DFT results

Ruddlesden-Popper Sr4Ti3O10 supercell (2 f.u.) containing 2 La and 2 Na on the Sr sublattice, lowest arrangement found, stress-free, space group Pc, the ideal Ruddlesden-Popper cell's axes a ≤ b, single domain at 0 K and fixed strain by PBEsol (remark: the same calculation in r2SCAN+rVV10 missed its lab check; the Ruddlesden-Popper cell can't hold tilts that may lower it; the cell is polar, so this may be a frozen ferroelectric's response; its symmetry isn't settled) → minimum principal static relative permittivity 21.7, middle eigenvalue of the static dielectric tensor 110, ε_static (largest eigenvalue) 148
perovskite CaTiO3:Mg,Nb (1 Mg_Ti + 2 Nb_Ti per 8 f.u.), most stable configuration found, fully relaxed, P1 symmetry, pseudocubic a ≤ b ≤ c, clamped single-domain values at 0 K by PBEsol (remark: the same calculation in r2SCAN+rVV10 missed its lab check; the cell is polar, so this may be a frozen ferroelectric's response; r2SCAN+rVV10 overestimates undoped CaTiO3's permittivity) → minimum principal static relative permittivity 105, middle eigenvalue of the static dielectric tensor 153, ε_static (largest eigenvalue) 220